With TM, we obtain for LuSiO in R$\bar{3}$m a hole mass (harmonic mean over directions) of 0.543 m_e. Calculations on TiWMn4 in F-43m with TASK yield a theoretical band gap of 0.00 eV. Calculations on indium tantalate (InTaO$_{4}$) in Cmcm ((001) in-plane biaxial strain of -0.8%) with PET-OMAD-S (machine-learned potential) yield an energy relative to the unstrained cell of 0.956 meV/atom and a mean in-plane stress, positive in tension of -1.303 GPa. With DFT-HSE06, we obtain for Sc2Ti2BiSb in I4mm a bulk modulus of 93 GPa.